Calculated properties

formula; symmetry; system; functional; result; experiment
NaSnO(AsO₄); C2/c; -; r²SCAN+rVV10; "theoretical density 4.90 g/cm^3; formation energy with respect to competing phases -15 meV atom⁻¹; E_coh 4.54 eV/atom"; -
CdAlBiTe; R3m; -; r²SCAN+rVV10; "theoretical density 5.98 g/cm^3; formation energy with respect to competing phases 12 meV atom⁻¹; E_coh 2.78 eV/atom"; -
Sc12Ni6Sn; Im-3; -; r²SCAN; "theoretical density 4.57 g/cm^3; formation energy with respect to competing phases 10 meV atom⁻¹; E_coh 4.60 eV/atom; DOS at E_F 1.07 per eV per atom"; -
Mg₂Mn₃O₈; C2/m; -; r²SCAN; "theoretical density 4.34 g/cm^3; formation energy with respect to competing phases -3 meV atom⁻¹; E_coh 5.11 eV/atom"; -
zinc-blende aluminum monophosphide; -; NM calculation; r²SCAN; "theoretical density 2.34 g/cm^3; E_coh 4.23 eV/atom"; "AlP (F-43m): cohesive energy = 193 kcal/mol; AlP (zincblende, F-43m): density = 2.42 g/cm³ (298 K)"
Ba15TmHf16O48; Cm; -; r²SCAN0; "theoretical density 8.46 g/cm^3; formation energy with respect to competing phases 41 meV atom⁻¹"; -
ZnPbBiSb; R3m; -; r²SCAN+rVV10; "theoretical density 7.42 g/cm^3; formation energy with respect to competing phases 129 meV atom⁻¹; E_coh 2.43 eV/atom; DOS at E_F 0.19 per eV per atom"; -
La₄Au₂O; Cmce; -; r²SCAN; "theoretical density 8.41 g/cm^3; formation energy with respect to competing phases 38 meV atom⁻¹; E_coh 5.00 eV/atom; DOS at E_F 0.86 per eV per atom"; -